First-principles data

## Li2Pd4BiAsO8 [P4mm, #99]
PBEsol results
remark: doubtful: it includes the strain energy of another functional's geometry
LiPd2BiO4–LiPd2AsO4 mixing energy (P4/nmm endmembers as reference): -1.659 meV per atom